* O vacancy near the a-HfO2/monolayer-WS2 interface, d = 6.1 Å from interface 2 into a-HfO2, local coordination 3 × Hf: TASK (remark: one site in one model; one charge is only metastable; the same calculation in HSE06 missed its lab check) ε(+1/0) − E_VBM (monolayer WS2) 2.73 eV